Calculated properties

r2SCAN+rVV10 gives an individual HCl molecule on an unsupported graphene monolayer containing a single-ring six-vacancy cluster with 6 N_C substitutions on its rim (at the transition state for passing through) a frozen-sheet ν̃_harm of the highest guest mode of 2323 cm^-1, a 2nd largest harmonic wavenumber from the guest-only partial Hessian (sheet frozen) of 724 cm^-1, a 3rd highest guest harmonic frequency in the rigid-membrane approximation of 716 cm^-1, a guest harmonic frequency ω (4th highest mode, fixed sheet) of 206 cm^-1, a guest harmonic frequency ω (5th highest mode, fixed sheet) of 195 cm^-1 and a ν‡ along the reaction coordinate (sheet held fixed) of 126 cm^-1.